{"formula": "La2FePdGe4", "sg": "Amm2", "case": "no spin", "xc": "LDA (VWN)", "DOS within ~0.4 eV of EF [states/eV per atom]": 0.790}
{"formula": "Ga₂ZnCuRh₄", "sg": "P4/mmm, No. 123", "case": "P4/mmm atomic arrangement with 100% mixed pairs", "xc": "SOGGA", "DOS within ~0.4 eV of EF [states/eV per atom]": 0.679}
{"formula": "Sb₃Al₅N₇P", "sg": "P3m1, No. 156", "xc": "PBEsol", "DOS within ~0.4 eV of EF [states/eV per atom]": 0.282}
{"formula": "Pt6AlIn", "sg": "I4/mmm", "xc": "AM05", "DOS within ~0.4 eV of EF [states/eV per atom]": 0.645}
{"formula": "Cd₈RhU₂", "sg": "P4/mmm, No. 123", "xc": "LDA", "DOS within ~0.4 eV of EF [states/eV per atom]": 1.121}
{"formula": "PdSn3", "sg": "Cmce", "case": "+1% biaxial strain in the (100) plane", "xc": "PBEsol", "DOS within ~0.4 eV of EF [states/eV per atom]": 0.368, "average in-plane stress (σxx + σyy)/2 (tensile > 0) [GPa]": 1.569}
{"formula": "PdNbSi", "sg": "Pnma, No. 62", "case": "under uniaxial strain of -1% in the [100] direction", "xc": "r2SCAN+D3(BJ)+SOC", "DOS within ~0.4 eV of EF [states/eV per atom]": 0.528, "strain energy [meV/atom]": 0.933, "σ (uniaxial, tension positive) [GPa]": -2.041}
{"formula": "MoIrO₅", "sg": "Pmma, No. 51", "xc": "revTPSS", "DOS within ~0.4 eV of EF [states/eV per atom]": 0.362}
{"formula": "ordered Zn₀.₂₅Hg₀.₇₅P₂", "sg": "C2/m, No. 12", "case": "under biaxial strain of +1.5% in the (100) plane, other dimensions fixed", "xc": "LDA", "remark": "doubtful: a control may not isolate what it is meant to, or may not be quite as described", "DOS within ~0.4 eV of EF [states/eV per atom]": 0.189}
{"formula": "Ba3Ta2CrO9", "sg": "P-3m1", "case": "+2% uniaxial strain along [0001]", "xc": "PBEsol+SOC", "DOS within ~0.4 eV of EF [states/eV per atom]": 0.171, "maximum site-projected spin moment [μ_B]": 2.286, "max. abs. orbital moment on a single atom [μ_B]": 0.031}
{"formula": "LuAu2", "sg": "Cmmm", "case": "on the lattice of UAu2", "xc": "r2SCAN", "DOS within ~0.4 eV of EF [states/eV per atom]": 0.561}
{"formula": "Co₄V₃TiSi₄", "sg": "Pm, No. 6", "xc": "WC", "DOS within ~0.4 eV of EF [states/eV per atom]": 0.774}
{"formula": "Al₉V₂Sr", "sg": "P6/mmm, No. 191", "xc": "revTPSS", "DOS within ~0.4 eV of EF [states/eV per atom]": 0.488}
{"formula": "ordered Mg₀.₅Cd₀.₅B₂", "sg": "Cm, No. 8", "xc": "r2SCAN+D4", "DOS within ~0.4 eV of EF [states/eV per atom]": 0.203}
{"formula": "NiPd8In5", "sg": "Amm2", "xc": "WC", "DOS within ~0.4 eV of EF [states/eV per atom]": 0.470}
{"formula": "Sn₇Ge₅", "sg": "Cm, No. 8", "xc": "optB86b-vdW", "DOS within ~0.4 eV of EF [states/eV per atom]": 0.416}
{"formula": "Ir₁₀NbZr", "sg": "C2/m, No. 12", "xc": "LDA", "DOS within ~0.4 eV of EF [states/eV per atom]": 0.779}
{"formula": "Y₅Ge₂O₁₂", "sg": "C2/m, No. 12", "xc": "AM05", "DOS within ~0.4 eV of EF [states/eV per atom]": 0.630}
{"formula": "Al₂Mn₇O₆", "sg": "C2/m, No. 12", "xc": "r2SCAN", "DOS within ~0.4 eV of EF [states/eV per atom]": 0.403, "spin polarisation of the electronic states near the Fermi level [%]": 29.77, "maximum site-projected spin moment [μ_B]": 3.865}
{"formula": "trilayer nickelate Ni₃La₄O₈", "xc": "WC", "DOS within ~0.4 eV of EF [states/eV per atom]": 0.487}
{"formula": "Fe3Pd8", "sg": "C2/m", "xc": "LDA", "DOS within ~0.4 eV of EF [states/eV per atom]": 0.982, "spin polarisation of the electronic states near the Fermi level [%]": -35.84, "maximum site-projected spin moment [μ_B]": 3.142}
{"formula": "AgPSe", "sg": "Pnma, No. 62", "case": "+1.6% equibiaxial strain in (001)", "xc": "LDA", "DOS within ~0.4 eV of EF [states/eV per atom]": 0.166}
{"formula": "PtSn₂NbSe₈", "sg": "P2/m, No. 10", "xc": "r2SCAN+D3(BJ)", "DOS within ~0.4 eV of EF [states/eV per atom]": 0.297}
{"formula": "RuSi2", "sg": "Immm", "xc": "PBEsol", "DOS within ~0.4 eV of EF [states/eV per atom]": 0.222}